Relaxed structures from a DFT study of Ca on Zr's site next to Ge on Zr's site in ZrO2 (P21/c)

They can include metastable forms and reference structures, such as a clean host or a free molecule. Learned potentials proposed many of the starting structures, and made any amorphous part.

A periodic cell (CaGeO96Zr46, charge -2), relaxed in HSE06:
144
Lattice="-4.2653 -10.3944 -5.2491 4.2653 -10.3944 5.2491 -11.1837 5.1972 5.2491" pbc="T T T"
Zr -3.367 -10.185 -3.741
O -4.952 -9.079 -2.722
O -4.508 -11.758 -2.482
O -4.468 -6.549 -2.503
O -2.597 -14.685 -1.859
O -7.755 -9.488 -1.866
O -2.607 -9.507 -1.844
O -2.631 -4.344 -1.82
Zr -6.056 -10.626 -1.528
Zr -6.033 -5.408 -1.525
Zr -3.821 -13.231 -1.102
Zr -8.943 -8.016 -1.116
Zr -3.817 -8.034 -1.1
O -2.164 -17.269 -0.76
O -7.259 -12.105 -0.804
O -2.135 -12.084 -0.789
O -12.393 -6.892 -0.798
O -7.248 -6.897 -0.79
O -2.101 -6.934 -0.792
O -10.516 -9.125 -0.155
O -0.19 -9.108 -0.192
O -5.384 -14.354 -0.124
O -0.237 -14.31 -0.139
O -5.417 -9.147 -0.124
O -10.499 -3.929 -0.137
O -5.383 -3.927 -0.113
O -0.226 -3.943 -0.129
O -0.148 -19.407 -0.008
O -4.942 -11.68 0.129
O -10.061 -6.461 0.114
O -4.917 -6.465 0.117
O -3.036 -13.925 0.76
O -8.2 -8.692 0.778
O -3.123 -8.692 0.775
O -13.269 -3.544 0.775
O -8.185 -3.487 0.79
O -3.065 -3.525 0.84
Zr -1.294 -17.972 1.116
Zr -6.509 -12.79 1.1
Zr -1.348 -12.767 1.099
Zr -1.355 -7.655 1.114
Zr -11.64 -7.573 1.079
Zr -6.488 -7.584 1.093
Zr -11.632 -2.378 1.1
Zr -6.484 -2.36 1.088
Zr -1.342 -2.388 1.068
Zr -4.225 -15.374 1.532
Zr 0.904 -15.36 1.522
Zr -9.406 -10.175 1.524
Zr -4.27 -10.199 1.536
Zr 0.87 -10.113 1.538
Zr -9.39 -4.972 1.511
Zr -4.235 -4.995 1.54
Zr 0.94 -4.97 1.496
Zr -4.22 0.243 1.472
O -7.702 -11.292 1.833
O -12.83 -6.113 1.839
O -7.683 -6.094 1.822
O -2.494 -6.112 1.847
O -7.712 -0.898 1.839
O -2.537 -0.866 1.814
O -2.531 -16.484 1.862
O -2.641 -11.391 1.86
O -0.958 -9.307 2.212
O -5.806 1.323 2.432
O -5.799 -14.254 2.495
O -0.679 -14.285 2.483
O -5.843 -9.065 2.506
O -10.976 -9.048 2.488
O -10.946 -3.862 2.479
O -5.806 -3.872 2.498
O -0.65 -3.946 2.496
O -5.348 -16.935 2.744
O -0.236 -11.771 2.741
O -10.498 -6.525 2.735
O -5.357 -6.549 2.737
O -5.364 -1.337 2.733
O -10.505 -11.679 2.765
O -5.395 -11.728 2.759
O -10.515 -1.323 2.764
O -0.222 -6.819 2.901
O -8.607 -14.688 3.41
O -3.477 -14.685 3.421
O -8.643 -9.485 3.405
O -3.517 -9.504 3.41
O 1.31 -9.239 3.381
O -8.619 -4.289 3.392
O -3.483 -4.34 3.433
O -8.639 0.934 3.391
Zr -6.922 -15.808 3.714
Zr -12.095 -10.613 3.727
Zr -6.942 -10.603 3.734
Zr -1.746 -10.565 3.675
Zr -1.749 -5.477 3.726
Zr -12.079 -5.426 3.715
Zr -6.926 -5.421 3.715
Zr -12.095 -0.235 3.744
Zr -6.941 -0.212 3.699
Zr -9.847 -8.004 4.15
Zr -9.819 -2.815 4.139
Zr -4.688 -2.84 4.138
Zr -9.89 2.44 4.123
Zr -9.831 -13.221 4.151
Zr -4.669 -13.19 4.151
Zr 0.476 -13.209 4.163
Zr -4.704 -8.025 4.156
Ge 0.547 -7.895 4.318
O -8.134 -6.902 4.438
O 2.125 -12.207 4.52
O -8.141 -12.076 4.472
O -2.982 -12.077 4.472
O -2.991 -6.893 4.475
O -8.133 -1.666 4.458
O -1.001 -8.997 4.978
O -6.255 -9.126 5.134
O -6.263 -3.933 5.109
O -11 -6.453 5.348
O -5.812 -6.45 5.34
O -5.803 -11.651 5.381
O -10.983 -11.619 5.365
O -0.671 -11.602 5.367
O -0.574 -6.479 5.377
O -10.964 -1.27 5.417
O -5.797 -1.261 5.367
O -10.886 3.876 5.452
O -9.089 -8.702 6.031
O -3.901 -8.708 6.021
O 1.21 -8.623 5.994
O -9.05 -3.488 6.006
O -3.933 -3.496 6.028
O -9.057 1.666 6.011
Zr -2.207 -7.57 6.324
Zr -7.355 -2.373 6.349
Zr -7.413 -7.506 6.384
Zr -5.151 -10.146 6.786
Zr -5.153 -4.992 6.789
O -8.676 -6.106 7.014
O -8.584 -11.307 7.09
O -3.387 -6.076 7.065
O -8.571 -0.907 7.099
O -6.61 -3.766 7.718
O -6.743 -9.061 7.758
O -6.165 -6.559 7.913
Ca -7.924 -5.276 8.998

A periodic cell (CaGeO96Zr46, charge -4), relaxed in HSE06:
144
Lattice="-4.2653 -10.3944 -5.2491 4.2653 -10.3944 5.2491 -11.1837 5.1972 5.2491" pbc="T T T"
Zr -3.36 -10.175 -3.725
O -4.955 -9.08 -2.71
O -4.487 -11.721 -2.465
O -4.475 -6.57 -2.511
O -2.59 -14.675 -1.839
O -7.769 -9.505 -1.815
O -2.597 -9.513 -1.835
O -2.6 -4.421 -1.831
Zr -6.058 -10.619 -1.527
Zr -6 -5.355 -1.525
Zr -3.816 -13.213 -1.092
Zr -8.936 -8 -1.102
Zr -3.816 -8.032 -1.099
O -2.088 -17.285 -0.791
O -7.261 -12.107 -0.802
O -2.123 -12.079 -0.777
O -2.08 -6.956 -0.81
O -12.372 -6.919 -0.812
O -7.227 -6.9 -0.796
O -1.876 -1.964 -0.777
O -0.217 -14.305 -0.177
O -5.408 -14.308 -0.133
O -0.222 -9.157 -0.118
O -10.506 -9.132 -0.135
O -5.404 -9.142 -0.114
O -0.179 -3.998 -0.095
O -10.528 -3.944 -0.13
O -0.148 -19.423 0
O -4.95 -11.66 0.127
O -10.051 -6.456 0.109
O -4.867 -6.507 0.107
O -5.605 -4.081 0.06
O -3.082 -13.895 0.776
O -8.201 -8.664 0.805
O -3.066 -8.719 0.786
O -13.268 -3.535 0.786
O -8.264 -3.433 0.837
O -3.036 -3.555 0.862
Zr -1.332 -17.977 1.104
Zr -6.503 -12.785 1.096
Zr -1.329 -12.778 1.106
Zr -11.634 -7.578 1.079
Zr -6.48 -7.563 1.08
Zr -1.358 -7.575 1.104
Zr -11.623 -2.383 1.103
Zr -6.463 -2.386 1.073
Zr -1.318 -2.381 1.097
Zr -4.239 -15.376 1.531
Zr 0.886 -15.353 1.535
Zr -9.4 -10.172 1.523
Zr -4.264 -10.189 1.54
Zr 0.883 -10.2 1.532
Zr -9.392 -4.971 1.523
Zr -4.296 -4.969 1.522
Zr 0.913 -4.981 1.524
Zr -4.267 0.239 1.51
O -2.587 -16.521 1.843
O -7.691 -11.275 1.815
O -12.806 -6.098 1.84
O -7.674 -6.06 1.811
O -2.557 -6.113 1.842
O -7.704 -0.879 1.842
O -2.546 -0.885 1.811
O -2.678 -11.379 1.862
O -0.804 -14.403 2.324
O -5.823 -14.257 2.498
O -0.338 -11.581 2.539
O -5.841 -9.055 2.507
O -10.956 -9.044 2.481
O -0.801 -8.994 2.498
O -10.958 -3.866 2.514
O -0.651 -3.873 2.518
O -5.826 1.345 2.496
O -5.834 -3.844 2.58
O -5.358 -16.935 2.745
O -10.483 -6.531 2.716
O -5.367 -6.54 2.729
O -0.201 -6.5 2.741
O -10.497 -11.68 2.766
O -5.401 -11.737 2.757
O -10.488 -1.346 2.751
O -5.366 -1.333 2.773
O -8.629 -14.712 3.434
O -3.514 -14.711 3.436
O -8.645 -9.523 3.41
O -3.519 -9.516 3.431
O 1.482 -9.483 3.374
O -8.653 -4.335 3.446
O -3.514 -4.319 3.44
O -8.647 0.91 3.418
Zr -6.93 -15.812 3.715
Zr -12.072 -10.606 3.734
Zr -6.937 -10.61 3.73
Zr -1.766 -10.637 3.704
Zr -12.066 -5.433 3.717
Zr -6.927 -5.419 3.728
Zr -1.796 -5.408 3.713
Zr -12.073 -0.242 3.717
Zr -6.944 -0.216 3.709
Zr -9.833 -8.007 4.135
Zr -4.7 -8.021 4.148
Zr 0.437 -8.013 4.124
Ge 0.795 -13.257 4.241
Zr -9.84 -13.215 4.171
Zr -4.691 -13.208 4.156
Zr -9.834 -2.826 4.173
Zr -4.711 -2.823 4.165
Zr -9.884 2.416 4.152
O -8.12 -12.104 4.45
O -8.083 -6.963 4.392
O -2.995 -6.903 4.446
O -8.123 -1.704 4.445
O -3.009 -12.118 4.453
O -6.255 -9.137 5.13
O -1.131 -9.056 5.114
O -6.28 -3.94 5.148
O -10.942 -6.493 5.285
O -5.797 -6.448 5.332
O -10.947 -11.622 5.373
O -5.805 -11.649 5.373
O -0.809 -11.507 5.444
O -0.682 -6.417 5.368
O -10.943 -1.299 5.38
O -5.806 -1.263 5.382
O -10.807 3.87 5.492
O -9.082 -8.704 6.029
O -3.942 -8.67 6.047
O 1.215 -8.686 6.035
O -9.081 -3.446 6.048
O -9.038 1.679 6.036
O -3.943 -3.482 6.051
Zr -2.222 -7.567 6.334
Zr -7.383 -7.549 6.362
Zr -7.367 -2.378 6.363
Zr -5.133 -10.165 6.791
Zr -5.157 -4.993 6.797
O -8.602 -6.094 6.916
O -8.561 -11.322 7.066
O -3.391 -6.053 7.057
O -8.559 -0.884 7.087
O -6.607 -3.763 7.733
O -6.731 -9.083 7.764
O -6.123 -6.595 7.904
Ca -7.81 -5.356 8.979

A periodic cell (CaGeO96Zr46, charge -2), relaxed in DD-r2SCAN (20.6% exact exchange):
144
Lattice="-4.2734 -10.3983 -5.2344 4.2734 -10.3983 5.2344 -11.1317 5.1992 5.2344" pbc="T T T"
Zr -3.375 -10.191 -3.727
O -4.955 -9.076 -2.704
O -4.496 -11.76 -2.477
O -4.458 -6.551 -2.498
O -2.615 -14.713 -1.829
O -7.755 -9.511 -1.84
O -2.623 -9.532 -1.814
O -2.651 -4.371 -1.787
Zr -6.042 -10.623 -1.52
Zr -6.02 -5.403 -1.515
Zr -3.815 -13.229 -1.094
Zr -8.924 -8.012 -1.109
Zr -3.81 -8.03 -1.092
O -2.152 -17.29 -0.769
O -7.223 -12.132 -0.82
O -2.114 -12.11 -0.802
O -2.082 -6.958 -0.806
O -12.346 -6.916 -0.81
O -7.214 -6.921 -0.803
O -0.197 -9.111 -0.181
O -5.376 -14.364 -0.113
O -0.244 -14.318 -0.128
O -5.408 -9.152 -0.113
O -10.493 -9.13 -0.144
O -10.478 -3.931 -0.127
O -5.375 -3.929 -0.103
O -0.233 -3.948 -0.114
O -0.156 -19.417 -0.002
O -4.92 -11.681 0.127
O -10.025 -6.46 0.109
O -4.895 -6.464 0.116
O -3.04 -13.907 0.781
O -8.189 -8.672 0.799
O -3.126 -8.669 0.798
O -13.246 -3.52 0.798
O -8.176 -3.465 0.812
O -3.076 -3.489 0.867
Zr -1.288 -17.981 1.116
Zr -6.484 -12.798 1.101
Zr -1.336 -12.774 1.101
Zr -1.344 -7.658 1.113
Zr -11.603 -7.581 1.08
Zr -6.464 -7.589 1.095
Zr -11.592 -2.382 1.1
Zr -6.459 -2.365 1.09
Zr -1.332 -2.39 1.07
Zr -4.207 -15.384 1.531
Zr 0.905 -15.37 1.523
Zr -9.374 -10.182 1.524
Zr -4.253 -10.205 1.536
Zr 0.873 -10.115 1.542
Zr -9.359 -4.977 1.51
Zr -4.216 -4.998 1.539
Zr 0.937 -4.981 1.502
Zr -4.203 0.242 1.469
O -2.499 -16.466 1.843
O -2.614 -11.375 1.843
O -7.656 -11.272 1.812
O -12.772 -6.092 1.819
O -7.638 -6.073 1.802
O -2.46 -6.086 1.824
O -7.666 -0.875 1.818
O -2.502 -0.837 1.788
O -0.953 -9.3 2.22
O -5.788 1.327 2.436
O -5.779 -14.256 2.498
O -0.673 -14.283 2.488
O -5.823 -9.063 2.51
O -10.943 -9.049 2.493
O -10.913 -3.861 2.482
O -5.786 -3.869 2.501
O -0.647 -3.937 2.499
O -5.315 -16.942 2.729
O -0.216 -11.769 2.732
O -5.363 -11.732 2.75
O -5.324 -6.551 2.728
O -10.45 -6.529 2.726
O -5.328 -1.336 2.722
O -10.458 -11.685 2.755
O -10.467 -1.324 2.753
O -0.196 -6.817 2.886
O -8.584 -14.714 3.423
O -3.471 -14.712 3.434
O -8.622 -9.508 3.419
O -3.51 -9.528 3.426
O 1.304 -9.246 3.399
O -3.475 -4.363 3.446
O -8.598 -4.311 3.404
O -8.616 0.914 3.404
Zr -6.887 -15.809 3.707
Zr -12.045 -10.612 3.721
Zr -6.907 -10.601 3.729
Zr -1.727 -10.561 3.674
Zr -1.728 -5.472 3.717
Zr -12.028 -5.421 3.708
Zr -6.891 -5.417 3.71
Zr -12.045 -0.228 3.737
Zr -6.904 -0.206 3.692
Zr -9.791 -13.221 4.143
Zr -4.641 -13.189 4.143
Zr -9.805 -8 4.144
Zr -4.677 -8.02 4.15
Zr -9.777 -2.81 4.131
Zr -4.659 -2.834 4.129
Zr -9.847 2.445 4.118
Zr 0.489 -13.205 4.153
Ge 0.561 -7.884 4.315
O -8.084 -12.101 4.444
O -2.94 -12.103 4.446
O -8.078 -6.925 4.413
O -2.949 -6.915 4.447
O -8.075 -1.688 4.428
O 2.16 -12.238 4.484
O -0.987 -8.997 4.975
O -6.227 -9.128 5.133
O -6.232 -3.935 5.105
O -10.923 -11.624 5.348
O -0.639 -11.603 5.348
O -10.94 -6.45 5.334
O -5.768 -6.45 5.326
O -5.751 -1.259 5.348
O -5.758 -11.651 5.363
O -0.532 -6.486 5.351
O -10.904 -1.269 5.397
O -10.83 3.883 5.433
O -9.058 -8.68 6.04
O -3.882 -8.688 6.027
O 1.21 -8.6 5.997
O -9.016 -3.467 6.008
O -3.914 -3.473 6.033
O -9.024 1.685 6.019
Zr -2.174 -7.578 6.307
Zr -7.308 -2.379 6.335
Zr -7.366 -7.512 6.373
Zr -5.112 -10.154 6.772
Zr -5.113 -4.997 6.776
O -8.608 -6.081 6.982
O -3.335 -6.056 7.029
O -8.516 -11.285 7.055
O -8.504 -0.887 7.066
O -6.701 -9.061 7.749
O -6.568 -3.766 7.706
O -6.114 -6.563 7.895
Ca -7.869 -5.274 8.98

A periodic cell (CaGeO96Zr46, charge -4), relaxed in DD-r2SCAN (20.6% exact exchange):
144
Lattice="-4.2734 -10.3983 -5.2344 4.2734 -10.3983 5.2344 -11.1317 5.1992 5.2344" pbc="T T T"
Zr -3.364 -10.181 -3.712
O -4.957 -9.08 -2.696
O -4.475 -11.727 -2.464
O -4.465 -6.575 -2.51
O -2.606 -14.707 -1.81
O -7.769 -9.533 -1.789
O -2.613 -9.541 -1.807
O -2.623 -4.452 -1.791
Zr -6.045 -10.618 -1.522
Zr -5.989 -5.353 -1.52
Zr -3.809 -13.212 -1.086
Zr -8.916 -7.999 -1.099
Zr -3.809 -8.029 -1.096
O -2.064 -17.321 -0.813
O -7.226 -12.135 -0.82
O -2.101 -12.107 -0.795
O -2.057 -6.985 -0.83
O -12.324 -6.945 -0.828
O -7.194 -6.925 -0.811
O -1.825 -2.013 -0.808
O -0.22 -14.312 -0.168
O -5.399 -14.316 -0.126
O -0.229 -9.162 -0.111
O -10.483 -9.137 -0.127
O -5.396 -9.147 -0.108
O -0.179 -4.008 -0.083
O -10.505 -3.946 -0.121
O -0.153 -19.435 0.003
O -4.929 -11.662 0.121
O -10.014 -6.454 0.103
O -4.847 -6.505 0.103
O -5.591 -4.084 0.06
O -3.085 -13.877 0.795
O -3.071 -8.697 0.804
O -8.192 -8.643 0.825
O -13.245 -3.506 0.809
O -3.037 -3.527 0.864
O -8.249 -3.414 0.855
Zr -1.323 -17.989 1.101
Zr -6.479 -12.793 1.095
Zr -1.319 -12.787 1.107
Zr -11.595 -7.585 1.077
Zr -6.457 -7.569 1.081
Zr -1.348 -7.584 1.1
Zr -11.583 -2.385 1.103
Zr -6.436 -2.391 1.068
Zr -1.302 -2.387 1.095
Zr -4.223 -15.386 1.527
Zr 0.888 -15.363 1.534
Zr -9.368 -10.181 1.519
Zr -4.249 -10.196 1.537
Zr 0.891 -10.21 1.53
Zr -9.359 -4.976 1.519
Zr -4.276 -4.973 1.514
Zr 0.918 -4.99 1.523
Zr -4.25 0.234 1.505
O -2.558 -16.507 1.817
O -2.653 -11.361 1.836
O -7.643 -11.254 1.79
O -12.744 -6.074 1.815
O -2.524 -6.089 1.814
O -7.629 -6.041 1.791
O -7.659 -0.859 1.821
O -2.512 -0.865 1.781
O -0.8 -14.407 2.326
O -5.805 -14.259 2.499
O -0.329 -11.584 2.525
O -5.823 -9.053 2.509
O -10.921 -9.045 2.483
O -0.792 -8.993 2.497
O -10.922 -3.864 2.514
O -0.645 -3.87 2.516
O -5.806 1.346 2.497
O -5.812 -3.844 2.575
O -5.327 -16.944 2.731
O -5.368 -11.742 2.745
O -10.434 -6.537 2.704
O -5.332 -6.542 2.717
O -0.182 -6.505 2.728
O -10.44 -1.348 2.74
O -10.448 -11.688 2.753
O -5.331 -1.335 2.76
O -8.608 -14.74 3.447
O -3.509 -14.741 3.446
O -8.625 -9.551 3.425
O -3.512 -9.539 3.441
O 1.465 -9.529 3.399
O -3.502 -4.338 3.443
O -8.624 0.887 3.432
O -8.632 -4.363 3.461
Zr -6.895 -15.813 3.707
Zr -12.019 -10.604 3.725
Zr -6.902 -10.608 3.723
Zr -1.743 -10.635 3.696
Zr -12.014 -5.43 3.708
Zr -6.892 -5.417 3.721
Zr -1.774 -5.406 3.703
Zr -12.02 -0.238 3.713
Zr -6.907 -0.212 3.701
Zr -4.663 -13.208 4.145
Zr -9.787 -8.005 4.125
Zr -4.671 -8.018 4.138
Zr 0.453 -8.014 4.113
Zr -9.842 2.421 4.143
Ge 0.842 -13.267 4.225
Zr -9.799 -13.215 4.159
Zr -9.79 -2.822 4.163
Zr -4.682 -2.819 4.152
O -8.061 -12.132 4.419
O -2.968 -12.144 4.422
O -8.023 -6.993 4.361
O -2.954 -6.923 4.417
O -8.064 -1.732 4.414
O -6.225 -9.141 5.126
O -1.115 -9.058 5.106
O -6.248 -3.943 5.139
O -10.88 -6.491 5.268
O -5.752 -6.448 5.315
O -0.651 -6.419 5.346
O -10.887 -11.624 5.354
O -5.759 -11.649 5.354
O -0.785 -11.504 5.426
O -10.884 -1.298 5.359
O -5.761 -1.261 5.362
O -10.749 3.878 5.471
O -9.049 -8.68 6.04
O 1.217 -8.664 6.041
O -9.005 1.705 6.045
O -3.922 -8.65 6.051
O -3.924 -3.461 6.053
O -9.053 -3.418 6.06
Zr -7.333 -7.557 6.349
Zr -2.19 -7.573 6.318
Zr -7.319 -2.385 6.348
Zr -5.092 -10.174 6.773
Zr -5.117 -4.998 6.78
O -8.523 -6.063 6.874
O -8.49 -11.294 7.029
O -3.34 -6.031 7.02
O -8.484 -0.857 7.046
O -6.566 -3.764 7.719
O -6.687 -9.085 7.752
O -6.069 -6.6 7.881
Ca -7.752 -5.359 8.959

A periodic cell (CaGeO96Zr46, charge -2), relaxed in r2SCAN:
144
Lattice="-4.2817 -10.4501 -5.2588 4.2817 -10.4501 5.2588 -11.1779 5.2251 5.2588" pbc="T T T"
Zr -3.383 -10.239 -3.746
O -4.972 -9.121 -2.718
O -4.505 -11.819 -2.489
O -4.466 -6.584 -2.507
O -2.623 -14.791 -1.832
O -7.781 -9.563 -1.843
O -2.63 -9.584 -1.817
O -2.658 -4.396 -1.79
Zr -6.06 -10.681 -1.525
Zr -6.037 -5.434 -1.521
Zr -3.83 -13.3 -1.102
Zr -8.956 -8.057 -1.117
Zr -3.824 -8.075 -1.099
O -2.15 -17.38 -0.775
O -7.248 -12.196 -0.828
O -2.12 -12.176 -0.812
O -12.388 -6.954 -0.819
O -7.238 -6.959 -0.812
O -2.088 -6.996 -0.815
O -0.201 -9.158 -0.181
O -5.399 -14.436 -0.114
O -0.248 -14.39 -0.129
O -10.533 -9.176 -0.146
O -5.431 -9.199 -0.114
O -10.519 -3.951 -0.128
O -5.398 -3.95 -0.104
O -0.237 -3.968 -0.116
O -0.16 -19.515 -0.005
O -4.934 -11.739 0.128
O -10.057 -6.492 0.111
O -4.91 -6.495 0.117
O -3.053 -13.973 0.789
O -8.219 -8.712 0.807
O -3.14 -8.708 0.807
O -13.294 -3.533 0.807
O -8.207 -3.478 0.82
O -3.089 -3.502 0.876
Zr -1.287 -18.067 1.125
Zr -6.507 -12.858 1.108
Zr -1.34 -12.833 1.107
Zr -1.349 -7.693 1.121
Zr -11.643 -7.614 1.087
Zr -6.487 -7.622 1.102
Zr -11.633 -2.389 1.108
Zr -6.482 -2.372 1.096
Zr -1.337 -2.397 1.076
Zr -4.225 -15.456 1.536
Zr 0.905 -15.441 1.529
Zr -4.273 -10.252 1.541
Zr -9.411 -10.228 1.528
Zr 0.873 -10.16 1.548
Zr -9.397 -4.998 1.515
Zr -4.236 -5.018 1.543
Zr 0.935 -5.001 1.507
Zr -4.223 0.247 1.475
O -2.51 -16.545 1.846
O -2.624 -11.426 1.843
O -7.686 -11.324 1.816
O -12.819 -6.118 1.822
O -7.668 -6.1 1.806
O -2.473 -6.112 1.827
O -7.695 -0.875 1.821
O -2.513 -0.839 1.792
O -0.959 -9.343 2.235
O -5.815 1.334 2.447
O -0.682 -14.353 2.498
O -5.806 -14.326 2.509
O -10.988 -9.094 2.503
O -5.851 -9.108 2.521
O -0.657 -3.955 2.51
O -10.958 -3.879 2.494
O -5.815 -3.888 2.511
O -5.335 -17.027 2.743
O -0.217 -11.828 2.746
O -10.487 -6.563 2.739
O -5.343 -6.584 2.742
O -5.348 -1.344 2.735
O -5.382 -11.791 2.763
O -10.495 -11.745 2.768
O -10.504 -1.331 2.766
O -0.2 -6.848 2.893
O -8.62 -14.791 3.445
O -8.657 -9.559 3.44
O -3.527 -9.579 3.446
O 1.313 -9.301 3.417
O -8.633 -4.336 3.425
O -8.652 0.916 3.425
O -3.488 -14.79 3.455
O -3.494 -4.387 3.467
Zr -6.914 -15.892 3.726
Zr -12.089 -10.668 3.74
Zr -6.934 -10.658 3.748
Zr -1.735 -10.618 3.693
Zr -12.074 -5.453 3.728
Zr -1.739 -5.502 3.735
Zr -6.919 -5.448 3.729
Zr -6.932 -0.211 3.711
Zr -12.091 -0.234 3.757
Zr -4.683 -2.853 4.146
Zr -9.819 -2.828 4.147
Zr -9.891 2.453 4.135
Zr -9.833 -13.291 4.161
Zr -4.665 -13.259 4.16
Zr 0.484 -13.275 4.171
Zr -4.701 -8.066 4.166
Zr -9.847 -8.044 4.161
Ge 0.561 -7.928 4.334
O -8.113 -6.961 4.43
O -8.109 -1.701 4.444
O 2.163 -12.301 4.5
O -8.117 -12.165 4.46
O -2.955 -12.167 4.46
O -2.966 -6.953 4.462
O -1.001 -9.047 5.001
O -6.264 -3.956 5.128
O -6.26 -9.174 5.155
O -10.962 -11.681 5.375
O -5.781 -11.708 5.389
O -0.646 -11.66 5.374
O -10.982 -6.482 5.36
O -5.792 -6.481 5.352
O -0.541 -6.515 5.375
O -10.947 -1.274 5.422
O -5.776 -1.264 5.374
O -10.872 3.905 5.457
O 1.212 -8.642 6.03
O -9.056 -3.481 6.039
O -9.098 -8.719 6.073
O -3.906 -8.728 6.06
O -3.936 -3.487 6.066
O -9.064 1.697 6.052
Zr -2.19 -7.611 6.339
Zr -7.398 -7.544 6.404
Zr -7.34 -2.386 6.366
Zr -5.142 -10.2 6.802
Zr -5.143 -5.018 6.804
O -8.647 -6.109 7.013
O -8.554 -11.337 7.084
O -3.357 -6.083 7.057
O -8.544 -0.889 7.095
O -6.607 -3.787 7.742
O -6.738 -9.104 7.784
O -6.143 -6.594 7.934
Ca -7.904 -5.306 9.022

A periodic cell (CaGeO96Zr46, charge -4), relaxed in r2SCAN:
144
Lattice="-4.2817 -10.4501 -5.2588 4.2817 -10.4501 5.2588 -11.1779 5.2251 5.2588" pbc="T T T"
Zr -3.374 -10.229 -3.733
O -4.975 -9.125 -2.711
O -4.484 -11.786 -2.476
O -4.474 -6.608 -2.522
O -2.615 -14.785 -1.812
O -7.795 -9.584 -1.792
O -2.622 -9.593 -1.81
O -2.631 -4.476 -1.799
Zr -6.062 -10.675 -1.527
Zr -6.005 -5.384 -1.525
Zr -3.823 -13.283 -1.095
Zr -3.823 -8.074 -1.103
Zr -8.948 -8.043 -1.105
O -2.07 -17.411 -0.822
O -7.25 -12.2 -0.829
O -2.105 -12.174 -0.805
O -12.366 -6.983 -0.836
O -7.219 -6.962 -0.821
O -2.062 -7.023 -0.838
O -1.845 -2.01 -0.81
O -0.225 -14.385 -0.168
O -5.422 -14.389 -0.127
O -10.523 -9.183 -0.128
O -5.418 -9.192 -0.109
O -0.232 -9.21 -0.111
O -10.545 -3.967 -0.122
O -0.186 -4.025 -0.086
O -0.158 -19.533 -0.001
O -4.942 -11.719 0.122
O -10.046 -6.486 0.106
O -4.861 -6.535 0.102
O -5.61 -4.099 0.054
O -3.099 -13.94 0.805
O -8.222 -8.683 0.834
O -3.084 -8.735 0.813
O -13.294 -3.52 0.818
O -3.055 -3.537 0.882
O -8.278 -3.43 0.862
Zr -1.327 -18.075 1.108
Zr -6.5 -12.853 1.102
Zr -1.322 -12.849 1.113
Zr -11.636 -7.618 1.085
Zr -6.479 -7.603 1.087
Zr -1.352 -7.616 1.107
Zr -11.623 -2.393 1.11
Zr -6.457 -2.399 1.077
Zr -1.311 -2.392 1.099
Zr -4.241 -15.458 1.532
Zr 0.888 -15.435 1.539
Zr 0.891 -10.257 1.536
Zr -9.405 -10.227 1.524
Zr -4.266 -10.241 1.541
Zr -9.396 -4.997 1.525
Zr -4.296 -4.994 1.521
Zr 0.916 -5.01 1.528
Zr -4.268 0.24 1.511
O -2.567 -16.584 1.818
O -2.656 -11.409 1.837
O -7.672 -11.307 1.793
O -12.79 -6.099 1.817
O -7.659 -6.068 1.794
O -2.535 -6.116 1.818
O -7.687 -0.86 1.823
O -2.524 -0.864 1.788
O -0.806 -14.473 2.342
O -5.832 -14.33 2.51
O -0.321 -11.652 2.55
O -10.966 -9.09 2.494
O -5.85 -9.098 2.519
O -0.802 -9.041 2.507
O -10.968 -3.882 2.525
O -0.655 -3.889 2.526
O -5.833 1.353 2.507
O -5.841 -3.863 2.585
O -5.346 -17.029 2.745
O -10.472 -6.57 2.719
O -5.352 -6.576 2.73
O -0.183 -6.54 2.742
O -5.385 -11.802 2.758
O -10.485 -11.749 2.767
O -10.477 -1.355 2.753
O -5.35 -1.344 2.772
O -8.659 -9.602 3.446
O 1.47 -9.579 3.417
O -8.644 -14.818 3.468
O -3.525 -14.818 3.467
O -3.528 -9.59 3.462
O -8.666 -4.386 3.481
O -3.521 -4.366 3.468
O -8.66 0.888 3.453
Zr -6.922 -15.897 3.727
Zr -12.065 -10.663 3.744
Zr -6.928 -10.666 3.742
Zr -1.75 -10.692 3.715
Zr -12.061 -5.461 3.728
Zr -6.919 -5.448 3.739
Zr -1.783 -5.437 3.723
Zr -12.068 -0.241 3.73
Zr -6.935 -0.217 3.72
Zr 0.448 -8.06 4.13
Zr -9.83 -8.049 4.142
Zr -9.84 -13.284 4.177
Zr -4.686 -13.279 4.163
Ge 0.821 -13.33 4.245
Zr -4.694 -8.063 4.155
Zr -9.833 -2.84 4.18
Zr -4.705 -2.838 4.171
Zr -9.885 2.43 4.16
O -8.094 -12.197 4.434
O -2.981 -12.207 4.437
O -8.059 -7.028 4.378
O -2.969 -6.963 4.432
O -8.098 -1.744 4.43
O -6.257 -9.187 5.148
O -1.129 -9.109 5.13
O -6.28 -3.964 5.162
O -10.923 -6.524 5.297
O -5.775 -6.48 5.34
O -10.928 -11.682 5.38
O -5.782 -11.707 5.38
O -0.78 -11.57 5.447
O -0.657 -6.451 5.372
O -10.926 -1.303 5.385
O -5.785 -1.267 5.387
O -10.793 3.9 5.493
O -9.089 -8.719 6.071
O -3.945 -8.69 6.084
O 1.213 -8.704 6.074
O -3.946 -3.474 6.088
O -9.092 -3.434 6.092
O -9.047 1.718 6.079
Zr -2.204 -7.608 6.35
Zr -7.365 -7.59 6.379
Zr -7.352 -2.392 6.379
Zr -5.121 -10.22 6.803
Zr -5.146 -5.02 6.809
O -8.562 -6.092 6.906
O -3.361 -6.059 7.048
O -8.529 -11.347 7.055
O -8.524 -0.858 7.073
O -6.724 -9.128 7.787
O -6.604 -3.785 7.755
O -6.098 -6.632 7.919
Ca -7.787 -5.389 8.999
